DFT results

Within LAK on r2SCAN geometries, Ce-doped InGaZnO4 (R3m, 11.1% of Ga sites substituted, 1.4×10²¹ cm⁻³) (layered Ga/Zn ordering, periodically repeated neutral impurities, r2SCAN lattice of the pure host crystal, spin-orbit coupling not included) (remark: not checked against measurements; dopant states pin the Fermi level, so the carrier count is an estimate) is found to have a cerium character of the conduction band edge of 8.2 % and a conduction band edge spin splitting (minority minus majority) of 0.080 eV.